DFT (PBE) run on K3SO2 (space group P3) (remark: doubtful: the cell and its end members may not have kept one structure) finished: ΔE_mix vs. P-62m KS and P-62m KO = -37.80 meV atom⁻¹
SevenNet-l3i5 (machine-learned potential) run on BiRuO3 (space group R3c) finished: cell volume per atom = 12.8 Å³/atom
hybrid DFT (HSE06) run on marcasite-type osmium diphosphide(010) surface, 14.7 Å film finished: computed minimum direct band gap = 1.322 eV
DFT (PBEsol) run on cotunnite-type calcium fluoride(010) surface, 5.5 Å film finished: conduction band minimum below the vacuum level = 1.31 eV